Calculated properties

- As2Te2Se in P21/c, temperature: 600, bands: hse06, carriers: electrons, doping: 19: AMSET without the carriers' screening of phonons (r²SCAN's bands fitted to HSE06's, with spin-orbit coupling) maximum n-type power factor at 600 K (AMSET) 21.4 μW/(cm K²), n-type PF_max at 600 K (AMSET, best axis) 29.2 μW/(cm K²), ratio of the maximum n-type power factor along the best axis to the worst-axis power factor at the same carrier concentration (AMSET, 600 K) 1.9, peak dimensionless figure of merit for electron carriers at 600 K with an assumed phonon thermal conductivity κph 0.88